DFT results

Ta2WAu (Ama2)
functional: HSE06
remark: doubtful: it includes the strain energy of another functional's geometry
ΔE_mix vs. Pm-3n W3Au and Pm-3n Ta3Au: -0.314 meV per atom